DFT results

Crystal; Space group; Case; Theory; Result
O6RhRuSr2; No. 148; -; HISS; "density of states N(E) averaged over approximately E_F ± 0.4 eV 0.000 states/eV per atom; max. atomic spin moment m_s 1.850 μ_B"
AuSi3V12; No. 47; iron on the vanadium site (Fe_V) (site 4 of 5), substituted fraction x = 1/24; PBEsol; density of states N(E) averaged over approximately E_F ± 0.4 eV 1.125 states/eV per atom
rock-salt scandium monosulfide; -; -; LDA; density of states N(E) averaged over approximately E_F ± 0.4 eV 0.565 states/eV per atom
BaGaZn; No. 187; -; r2SCAN; density of states N(E) averaged over approximately E_F ± 0.4 eV 0.773 states/eV per atom